DFT results

formula & system & functional & remark & Φ$_{coated}$ − Φ$_{uncoated}$ [eV] \\
\hline
clean Cu(100) & ordered monolayer of the thiol C12H23F3S (R-SH → RS* + ½ H2, R = 12,12,12-trifluorododecyl), 3.16 molecules per nm², 1 per cell & rev-vdW-DF2 & this kind of calculation missed its lab check; without the metal adatoms that real thiolates bind; such changes were mostly too negative & -0.72 \\